Calculated properties

At the level of a mean-field microkinetic model on rev-vdW-DF2 (worse than guessing on published processes), three-step thermal Cu ALD (Cu(acac)2 → HI → H2) on Cu(111) (doses: 10 Pa for 2 s then 100 Pa for 10 s then 100 Pa for 10 s, with 5 s purges, acac: acetylacetonate) (remark: this model missed its lab check; the precursor already loosens a ligand as it lands; the model has no sink for the precursor's carbon, so any that stays limits growth; no growth of Cu; that may be false, as this functional puts deposition too far uphill; a gap in growth may be false, as a full layer can jam in the model) shows a net Cu GPC at 200 °C of 0.10 atoms/nm².